{"formula": "orthorhombic C1 Hf4 N3", "sg": "Cmmm", "case": "(100) biaxial strain, ε = +3%", "xc": "PBEsol", "DOS near EF (about ±0.2 eV) [states/eV per atom]": 0.267, "strain-induced change in total energy [meV atom⁻¹]": 34.74, "mean in-plane normal stress in the tension-positive convention [GPa]": 15.49}